At the PET-OMat-S (machine-learned potential) level, tetragonal ordered Hf0.5Zr2.5AuN (I4/mmm, no. 139) (remark: doubtful: the cell and its end members may not have kept one structure) shows an energy of mixing from Hf3AuN and Zr3AuN in the Pm-3m structure of -2.095 meV/atom.